crystal & functional & γ_int [J/m²] \\
\hline
PtSn on In2AsP(110) & DFT (r2SCAN) & 0.70 \\
palladium contact on indium arsenide (001) & DFT (r2SCAN) & -0.75 \\